Simulation summary

| Compound | Theory | Remark | Result | experiment |
|---|---|---|---|---|
| Pd3B/O-terminated diamond(110) | r2SCAN with HSE06 band edges | this method failed its lab check | electron barrier 3.52 eV; hole barrier 1.78 eV | - |
| Hf0.6Tb0.4O1.8/1L WSe2 heterojunction | r2SCAN with hybrid band edges | a learned potential made the glass; this method failed its lab check; 4f levels left out | electron barrier 2.242 eV; hole barrier 2.011 eV | - |
| Re/Cd2SeTe(001) | r2SCAN with HSE06 band edges | this method failed a lab check: a barrier's change between two contacts on one III–V crystal; this method failed a lab check: a barrier's change between two nitrides or other such compounds on Si or Ge | electron barrier 0.30 eV; hole barrier 0.80 eV | - |
| Ta on Ge(110) | r2SCAN with HSE06 band edges | this method failed a lab check: a barrier's change between two contacts on one III–V crystal; this method failed a lab check: a barrier's change between two nitrides or other such compounds on Si or Ge | electron barrier 0.69 eV; hole barrier -0.04 eV | Ta on Ge: Schottky barrier for electrons = 0.552 eV (n-type, sputtered, no nitrogen) |
| Au(001) deposited on CeO2(110) | r2SCAN+rVV10 with HSE06 band edges | - | electron barrier 1.40 eV | - |
| trigonal Ta2N(0001)/cubic AlSb(111)B stack | r2SCAN+rVV10 with HSE06 band edges | this method failed a lab check: a barrier's change between two metals on one substrate | electron barrier 1.24 eV; hole barrier 0.31 eV | - |
| cubic ScPt(110)/rhombohedral SrZrN2(10-14) stack | r2SCAN+rVV10 with HSE06 band edges | this method failed a lab check: a barrier's change between two metals on one substrate | electron barrier -0.27 eV; hole barrier 1.42 eV | - |
| PdIn on InAlP2(001) | r2SCAN with HSE06 band edges | this method failed a lab check: a barrier's change between two contacts on one III–V crystal; this method failed a lab check: a barrier's change between two nitrides or other such compounds on Si or Ge | electron barrier 1.28 eV; hole barrier 0.95 eV | - |